With harmonic transition-state theory on RPBE//rev-vdW-DF2, we obtain for the conversion of adsorbed CH3CH(CH3)OH to adsorbed CH3C(CH3)OH plus adsorbed hydrogen on Ru(0001) covered beforehand by 1.3 COD per nm² (1.59 nm² cell, cod: 1,5-cyclooctadiene) (remark: may be too fast, as any rise to the separated fragments isn't counted; the reactant is unbound in this method, so this means little) a log10 of the forward rate constant in s⁻¹ (200 °C) of 1.8, a log10 of the forward rate constant in s⁻¹ (300 °C) of 3.7 and a log10 of the forward rate constant in s⁻¹ (400 °C) of 5.0.
Calculations on the dissociation of SiBr2* into SiBr* and Br* on the Si-terminated HfSi(210) surface (lattice parameters b < c < a) with harmonic transition-state theory on optB88-vdW//rev-vdW-DF2 (remark: the same calculation in rev-vdW-DF2 missed its lab check on barriers) yield a log10 of the forward rate constant in s⁻¹ (200 °C) of 11.9, a log10 of the forward rate constant in s⁻¹ (300 °C) of 12.1, a log10 of the forward rate constant in s⁻¹ (400 °C) of 12.2, a log10 of the backward rate constant in s⁻¹ (300 °C, per site at unit coverages) of 9.7 and a log10 of the reaction probability per collision from the gas (300 °C) of 0.0.